one Y atom on freestanding single-layer h-BN with an isolated N monovacancy, where the adatom comes to rest after approaching the upper face by r2SCAN+rVV10 (remark: this method missed its lab check) → signed height from the midplane of the layer, positive above 2.15 angstrom
amorphous In-Ga-Zn oxide (In:Ga:Zn = 2:1:2), O atom (neighbours In at 2.05 Å (which has 4 O), Zn at 2.06 Å (4 O), In at 2.16 Å (5 O), In at 2.38 Å (6 O); 2.68 Å from the defect) at interstitial H (charge 0; as H on metal; nearest metals Zn at 1.7 Å, Ga at 3.0 Å, Zn at 3.4 Å, In at 3.4 Å and In at 3.5 Å) by LAK on r2SCAN geometries (remark: a learned potential made the glass; the structure isn't a minimum in HSE06; this form is never the stable one in HSE06) → ¹⁷O a_iso -37.8 MHz, principal ¹⁷O HFCC (smallest in magnitude) -24.2 MHz, intermediate-magnitude ¹⁷O A-tensor principal component -24.3 MHz, ¹⁷O hyperfine coupling A_zz (largest-magnitude principal value) -65.0 MHz
Si(100)-(2×1), with one Cl on each dimer atom, etch step Cl2(g) → Cl (on the site's neighbour Si) + Cl (on the site's own Si), with the surface's Si-Si (the named bond) parted (the first reaction of Cl2 near the Si-Si dimer bond of (*O)(*Si)(*SiCl)SiCl; O inserted in one of its back bonds), 1.18 nm² cell by r2SCAN+rVV10 → TS bond distance of the Cl–Cl bond cleaved in the reaction 2.14 angstrom
α-cristobalite SiO2(101) with 4.9 single silanols per nm², gain peak (mostly the O-H stretch of hydrogen-bonded OH bonded to Mo) in the infrared difference spectrum (after less before, reacting groups only, field normal to the surface, 20 cm-1 line width) of the step O-MoCl4* + H2O → O-MoCl3(OH)* + HCl (earlier: MoCl5 binds at O-H and loses Cl as HCl), 1.6 nm² cell by r2SCAN+rVV10 (remark: not checked against measurements; the product may have lower forms) → height-matched single-line IR intensity gained per simulation cell 140 km/mol
pristine NiSi(010) in the Pnma setting with b as the smallest lattice parameter, N atom (bonded to H, C and N, and to Ni of the surface) of intact adsorbed benzotriazole, surface concentration Γ = 0.89 nm⁻² by RPBE ΔSCF on r2SCAN+rVV10 geometries (remark: its lab check passed, but had no case like this; the thin slab distorts; the surface is metastable, as it has a lower form) → E_B(N 1s) (E_F = 0, calibrated to one experimental line) 400.40 eV
an extra W atom in amorphous Ru50Ta50, relaxed from the largest voids, mean over sites by PBEsol on r2SCAN geometries (remark: the same calculation in r2SCAN missed its lab check; a learned potential made the glass; some hops end in hardly any well; single hops understate the barrier to diffusion) → lowest hopping barrier (single jump) 1.65 eV
substrate-free Hf0.5Zr0.5O2 film 2 cation layers thick, cut parallel to the (111) plane of the monoclinic P21/c crystal, alternating Hf/Zr layers, coverage of 4 H2O per 49 Å² surface cell on each side by LDA on r2SCAN+rVV10 geometries (remark: the same calculation in r2SCAN+rVV10 missed its lab check) → surface energy γ (mean of both faces, relative to the crystal and free H2O at 0 K) -0.53 J m⁻², energy of adsorption on the initially bare film, per H2O (negative when energetically favoured) -1.591 eV
a-Al2O3 (7.2 OH/nm²), reaction [C4H7O2]* + MoO2Cl2 → Cl* + [C4H7O2]MoO2Cl* at a full inhibitor layer of butanoic acid (bound by nPrCOOH + OH* → C4H7O2* + H2O; 4.5 per nm²), cell footprint 1.11 nm², gas pressure set to 10 Pa by transition-state theory on optB88-vdW//r2SCAN+rVV10 (remark: not checked against measurements; an unconfirmed saddle; in the adsorbed product the ligand only bridges to the surface; one patch of a glass that a learned potential made; the product can fall back, so it assumes a further step that takes 1 s; the slab has a lower form; with estimated vibrations) → log₁₀ of the net reaction rate per surface site (s⁻¹) at 250 °C, side reactions ignored -18.3, log₁₀ of the net reaction rate per surface site (s⁻¹) at 400 °C, side reactions ignored -17.2, log₁₀ of the net reaction rate per surface site (s⁻¹) at 550 °C, side reactions ignored -16.5
rock salt-type ZnO:Cd (4.17% of cations), 0 GPa, Zn46Cd2O48 quasirandom supercell, single configuration by HSE06 on r2SCAN+rVV10 geometries (remark: not checked against measurements) → valence-band maximum relative to that of the wurtzite phase, aligned at the anions 0.15 eV, lowest unoccupied level relative to that of the wurtzite phase, aligned at the anions 0.21 eV
the aqueous cleavage of the Si-O bond of Si(OSi(OH)3)2(OH)-OSi(OH)3 (a cluster model of SiO2) by F⁻, 3 further explicit waters, etchant at 1 mol/L, associative path by ωB97M-V/SMD//B3LYP-D4 (remark: this method missed its lab check) → ΔG of the reactant complex vs. separated reactants (25 °C) -5.6 kJ mol⁻¹, Gibbs free energy of the first transition state (Si-F bond formation) relative to the separated reactants at 25 °C 30.2 kJ mol⁻¹, free energy ΔG of the reaction intermediate referenced to infinitely separated reactants (adduct, 25 °C) 21.4 kJ mol⁻¹, ΔG of TS2 vs. separated reactants (Si–O cleavage, 25 °C) 52.0 kJ mol⁻¹, relative Gibbs energy of the post-reaction complex (25 °C, separated reactants as zero) 20.2 kJ mol⁻¹
bixbyite In2O3 (Ia-3), Mo on In's site, C2-symmetric In site, charge +3, no free-carrier scattering, 1e20 defects/cm³ by PBEsol (partly with r2SCAN force constants) + T-matrix and Boltzmann transport (remark: the same calculation in r2SCAN missed its lab check on dopants that give free carriers; the defect's scattering is probably a little low) → lattice thermal conductivity at room temperature with defect scattering from force-constant changes only 10.2 W/m·K
gaseous RhCl(OH)⁻, triplet, anion of: chloro(hydroxo)rhodium by ωB97X-D3(BJ) → net Hirshfeld charge on the Rh atom -0.06 e, net Hirshfeld charge on the Cl atom -0.51 e, sum of Hirshfeld atomic charges over the OH ligand -0.43 e, Hirshfeld ρ_s(Rh) 1.78, Hirshfeld ρ_s(Cl) 0.09, OH ligand Hirshfeld spin population 0.13